formula; symmetry; case; functional; remark; result
gaseous MoClBr2⁺; -; triplet, cation of: dibromochloromolybdenum; PBE0-D3(BJ)//ωB97X-D3(BJ); the singlet is spin-contaminated, so the true gap is probably about twice this; E_el(S = 0) − E_el(S = 1) 0.28 eV
one zirconium atom substituting for silicon in the uppermost plane of the silicon-terminated (112) face of tetragonal MoSi2; -; -; BEEF-vdW on rescaled rev-vdW-DF2 geometries; the same calculation in rev-vdW-DF2 missed its lab check on pure metals; "substitution energy of Zr for Si relative to bulk Zr and bulk Si -0.31 eV; ΔE_seg (this site minus the equivalent site at 4.4 Å depth) -1.64 eV"
TiN; Fm-3m; S trapped at a vacancy of Ti, S next to 2 N; r²SCAN; -; "lowest of the three local vibrational mode energies of S (host atoms fixed) 36 meV; energy quantum of the second-highest of the three localised sulfur vibrations with the host held fixed 42 meV; highest vibrational mode energy ħω of S (host atoms fixed) 57 meV"
H/Ge(001)-(2×1), H-covered everywhere but the reaction site; -; "reaction SiHCl3(g) → SiHCl2* + Cl* (dissociative adsorption; SiHCl2 goes to the Ge atom and Cl to the Si atom) at the two atoms of one dimer (bare Ge and bare Si), 2.56 nm² surface cell"; HSE06-D3(BJ)//r2SCAN+rVV10 with a ωB97M-V cluster correction; r2SCAN+rVV10 missed its lab check on barriers; "ΔE‡ (from the adsorbed state) 0.39 eV; E_TS relative to separated reactants -0.21 eV; reverse barrier 2.06 eV; maximum uphill energy along the reaction pathway, from any state to any later one 0.39 eV"
reaction Ir(cyclo[CH2CHCHCHCHCH])(MeCp)* → Ir(MeCp)* + cyclo[CH2CHCHCHCHCH]* on Ir(111); -; -; harmonic transition-state theory on RPBE//rev-vdW-DF2; the barrier may be far too high, as the path may not begin at the reactant's lowest pose; "log10 k_f(200 °C) in s⁻¹ 10.9; log10 k_f(300 °C) in s⁻¹ 11.5; log10 k_f(400 °C) in s⁻¹ 11.9; log10 of the reverse rate constant in s⁻¹ at 300 °C, per site at unit coverages -3.9"
the reaction AlClI* → AlI* + Cl* on Al/Ni-terminated NiAl(110); -; -; harmonic transition-state theory on r2SCAN+rVV10//rev-vdW-DF2; the same calculation in rev-vdW-DF2 missed its lab check on barriers; "log10 k_f(200 °C) in s⁻¹ 7.3; log10 k_f(300 °C) in s⁻¹ 8.2; log10 k_f(400 °C) in s⁻¹ 8.8; log10 of the reverse rate constant in s⁻¹ at 300 °C, per site at unit coverages 11.6"
TiN(001)/a-SiO2/TiN(001) MIM stack with an additional O areal density of 1.7 nm⁻²; -; interface-2; HSE06; "one small model of the interface; this method failed its lab check on electron barriers"; Φ_B,p at the metal/oxide interface 4.70 eV
HfZrO4; Pc; Al on Hf's site next to interstitial H, polar orthorhombic phase, Hf and Zr in alternate (001) planes, charge -2, atom: O with 1 Al at 2.00 Å, 2 Zr at 2.10 to 2.26 Å and 1 Hf at 2.39 Å, 2.0 Å from the defect; PBEsol ΔSCF on r2SCAN geometries; such values missed their lab check; "oxygen 1s core-electron binding energy minus its value at the same site in the defect-free lattice -0.57 eV; O 1s core-level binding energy shift relative to the average over O sites in the perfect crystal -0.34 eV"
a shorted capacitor of polar (Pca21) ZrO2 (001) between Ti-ended TiN(111) electrodes; -; 6 cation planes thick, rock-salt TiN strained to fit the film, abrupt single-domain model, polarization counted from cubic fluorite; RPBE on r2SCAN+rVV10 geometries; "not checked against measurements; the film is so thin that its interfaces distort its middle; a band edge may be pinned at the Fermi level"; internal electric field along the film normal (positive along the polarization) -2.0 MV/cm
5-layer stack of WS2 in AbA CaC BcB CbC BaB stacking; -; anion positions in capital letters, lowest atomic plane first; r2SCAN+rVV10; -; "out-of-plane distance between the interfacial atomic planes of layers 1 and 2 from the bottom 3.128 Å; out-of-plane distance between the interfacial atomic planes of layers 2 and 3 from the bottom 3.118 Å; out-of-plane distance between the interfacial atomic planes of layers 3 and 4 from the bottom 3.127 Å; out-of-plane distance between the interfacial atomic planes of layers 4 and 5 from the bottom 3.128 Å"
Pca2₁ ZrO2; -; (111)-oriented film under -1% epitaxial (biaxial) strain, coherent switching in which polar and spacer layers interchange; r²SCAN; "the same calculation in r2SCAN+rVV10 missed its lab check; real films switch at far lower fields"; "intrinsic switching field from the maximum slope of the energy path, forward 9.6 MV/cm; intrinsic E_c from the steepest slope of the path (backward) 9.6 MV/cm"
Si substituting for Cu at the coincidence interface of Al-terminated θ-CuAl2(001) with two sheets of graphene; -; interfacial area of 1.08 nm² per solute, 3:20 surface-cell matching, rotated 15°, strains of 3.5% and -0.4% applied to the graphene; rev-vdW-DF2; "not checked against measurements; an idealized interface, with no sites tried inside the graphene"; E_seg at the most stable segregation site, relative to a substitutional site in bulk CuAl2 (negative if bound) -0.06 eV